Simulation summary

| Formula | Symmetry | System | Functional | Remark | Result | observed |
|---|---|---|---|---|---|---|
| α-MoTe₂ | - | [112̄0]–[0001] shear strain: +2.4% | r2SCAN+rVV10 | - | calculated band gap E_g 0.86 eV | unstrained MoTe2 (2H, P63/mmc): band gap = 1.0 eV (indirect, bulk) |
| La₅Nb₂O₁₂ | C2/m | - | r²SCAN | doubtful: a missing or small moment may come from starting with too little spin, or none | D(E) averaged from about 0.4 eV below to about 0.4 eV above E_F 0.109 states/eV per atom | - |
| ScGaAl2N4 | Pmm2 | - | PET-OMAD-S (machine-learned potential) | - | volume per atom 11.6 Å³ per atom | - |
| YAuSSe | Cmm2 | - | GW (G₀W₀@PBEsol) | - | calculated minimum vertical band gap 0.978 eV | - |
| RbCdYF₆ | P312 | - | GGA-PBEsol | - | formation energy from the elements -3.14 eV per atom | - |
| SrPd | R3̄m | - | GGA-PBEsol | without LO-TO splitting | highest-frequency Γ mode without LO–TO splitting 207 cm-1 | - |
| TaNi₅ | F4̄3m | -1.2% [111] uniaxial strain | EAM (force field) | without LO-TO splitting | highest-frequency Γ mode without LO–TO splitting 467 cm-1 | - |
| TaV₂MoS₆ | R3 | pressurized to 5 GPa | GGA-PBEsol | - | lowest Γ-point phonon frequency excluding acoustic modes (imaginary reported as negative) 106.4 cm-1 | - |
| ScAgIn | Amm2 | - | optB86b-vdW | - | D(E) averaged from about 0.4 eV below to about 0.4 eV above E_F 0.729 states/eV per atom | - |
| V₂In | I4/mmm | -1.5% [001] uniaxial strain | vdW-DF-cx | - | D(E) averaged from about 0.2 eV below to about 0.2 eV above E_F 0.719 states/eV per atom; average band velocity magnitude at E_F 3.400 10⁵ m/s; E(ε) − E(0) 1.947 meV atom⁻¹; applied uniaxial stress (σ > 0 for tension) -2.699 GPa | - |
| Pb4SbBiO | I4mm | - | mBEEF | - | calculated band gap E_g 0.00 eV | - |
| CsInW₂O₈ | P3̄m1 | - | r²SCAN | doubtful: two programs disagree under PBEsol | electron effective mass 3.78 mₑ | - |
| InAl₃N₄ | Amm2 | -1.6% [100] uniaxial strain | r²SCAN | - | unit-cell edge length a 3.141 angstrom; unit cell dimension b 6.411 angstrom; unit-cell edge length c 9.161 angstrom; calculated density 4.533 g/cm³; mean distance to the closest neighbouring atom 1.912 angstrom; smallest first-neighbour distance of aluminum 1.850 angstrom | - |
| TiTa₄Mo | C2/m | - | EAM (force field) | - | bulk modulus B_0 180 GPa | - |
| Cs₅CuSb₂ | R3̄m | - | r2SCAN+D3(BJ) | - | electron effective mass 0.48 mₑ | - |
| Mo₂C | P3̄1m | - | HSE | - | volume per atom 12.2 Å³ per atom | - |